formula; space group; case; method; result
Sn2ZrS3Te3; P3m1; uniaxially strained by +1.6% along [11-20], zero transverse strain; HSE06; DOS within ~0.2 eV of E_F 0.134 states/eV per atom
PdGe (palladium monogermanide); P6_3/mmc; -; r2SCAN; "DOS within ~0.2 eV of E_F 0.370 states/eV per atom; average Fermi velocity 8.998 10⁵ m/s; arithmetic mean of the Voigt and Reuss shear moduli 27.89 GPa; E_Hill 78.31 GPa; ΔE relative to Pnma 98.73 meV atom⁻¹; Poisson's ratio (Voigt–Reuss–Hill average) 0.404"